[HSEsol] Ta4NbMo5(110) surface in No. 123, d_slab = 4.5 Å: computed energy gap = 0.00 eV
[v2-sregTM] Ti2CoGa in No. 123: computed energy gap = 0.00 eV
[hybrid DFT (HSE06)] TiGeO4, thin (100)-oriented layer, ≈9-Å-thick layer with the outermost Ti substituted by Sn, indices in the ordered crystal's lattice basis: computed energy gap = 3.28 eV
[HSE12s] Fe2CoPd3 in No. 123: computed energy gap = 0.00 eV
[hybrid DFT (HSE06)] Sr3PdSn3Bi2(10-10) surface in No. 189, d_slab = 7.1 Å: computed energy gap = 0.00 eV
[vdW-DF3-opt1] Sc2PdCu2, (110) film, about 12 Å thick (on the ordered crystal's own axes): computed energy gap = 0.00 eV
[hybrid DFT (HSE06)] Pt2Pd3Zn2, thin (100)-oriented layer, ≈13-Å-thick layer with the outermost Pd substituted by Au, indices in the ordered crystal's lattice basis: computed energy gap = 0.00 eV
[hybrid DFT (HSE06)] CaInO2Cl(100) surface in No. 12, d_slab = 21.6 Å: computed energy gap = 3.37 eV
[HISS] BaMoF6(11-20) surface in No. 166, d_slab = 7.5 Å: computed energy gap = 3.62 eV
[optPBE-vdW] Ta2V2Cr3W5Mo4 in I-42m: computed energy gap = 0.00 eV
[hybrid DFT (HSE06)] Ge5S2SeTe2(010) surface in No. 8, d_slab = 4.0 Å: computed energy gap = 1.38 eV
[optPBE-vdW] Ba2N2F in No. 15: computed energy gap = 0.00 eV
[HSE03] dinickel silicide(100) surface in No. 129, d_slab = 5.1 Å: computed energy gap = 0.00 eV; vs experiment: bulk Ni2Si (Pnma): band gap = 0 eV (metallic, no gap)
[DFT-PBEsol] Sr3CaGe2S8 in No. 5: computed energy gap = 2.03 eV
[hybrid DFT (HSE06)] Sc3Ir2Co in No. 65: computed energy gap = 0.00 eV
[GAM] Nb2Ru2CN in No. 74: computed energy gap = 0.00 eV
[DFT (r2SCAN)] Cu2InSe2S(010) surface in No. 9, d_slab = 17.6 Å: computed energy gap = 0.00 eV
[hybrid DFT (HSE06)] La2Ir2Ni in Immm, (100) surface, 4.3 Å film: computed energy gap = 0.00 eV
[HISS+SOC] SrMg2O3(010) surface in No. 71, d_slab = 6.2 Å: computed energy gap = 4.05 eV
[hybrid DFT (HSE06)] Rh2AsBi(100) surface in No. 14, d_slab = 7.6 Å: computed energy gap = 0.00 eV
[HSEsol] Pd7CuAs2 in I4/mmm, (100) surface, 5.9 Å film: computed energy gap = 0.00 eV
[HSE12s] Ta5NbMo6 in No. 71: computed energy gap = 0.00 eV
[SOGGA] Pd5CuIn4(110) surface in No. 123, d_slab = 9.1 Å: computed energy gap = 0.00 eV
[r2SCAN+D3(BJ)] YLuO3 in No. 161: computed energy gap = 4.85 eV